Computed values

Formula  Space group  System  Functional  Remark  Result
HCdOCl  P6_3mc, #186  S at the Cl position (S_{Cl}), 1/8 substitution  r2SCAN  -  total spin magnetic moment of the cell 0.999 μB; maximum atom-resolved spin moment 0.453 μB
α-quartz GeO2  P3_121, #152  Ga at the Ge position (Ga_{Ge}), Ga doping level: 11.1%  PBEsol  -  total spin magnetic moment of the cell 1 μB
Zn2AsBr  -  S substituting for As in a sheet, 1 in 9  LDA  doubtful  total spin magnetic moment of the cell 0.499 μB; maximum atom-resolved spin moment 0.108 μB
GeSiN2O  Cm, #8  Al at the Si position (Al_{Si}), Al doping level: 16.7%  PBEsol  -  total spin magnetic moment of the cell 0.979 μB; maximum atom-resolved spin moment 0.083 μB